Computed values

BLYP predicts that the (110) facet of W₂NbGe₂Si₄ (I4mm, no. 107) (9.2-Å-thick slab) (remark: doubtful: it includes the strain energy of another functional's geometry) has a surface energy of 1.34 J m⁻².

HSE06 gives Ga_Ge in Ag₂BaGe₂ (I4/mmm, no. 139) (x_Ga = 25%) a density of states N(E) averaged over approximately EF ± 0.4 eV of 0.314 states/eV per atom.

EAM (force field) predicts that W₃Mo₅Ta (Imm2, no. 44) has a shear modulus (VRH average) of 125.1 GPa, a VRH-averaged elastic modulus E of 326.6 GPa, a highest Γ-point phonon frequency of the simulation cell of 245.7 cm-1, a TaW₈–TaMo₈ mixing energy (I4/mmm endmembers as reference) of 3.257 meV/atom, a Poisson's ratio (Hill) of 0.306 and a longitudinal sound speed in the polycrystalline material of 5.654 km/s.

HISS gives neutral v_S (site 4 of 4) in WNbS₂Se₂ (Cm, no. 8) (24-site supercell) a density of states N(E) averaged over approximately EF ± 0.4 eV of 0.342 states/eV per atom.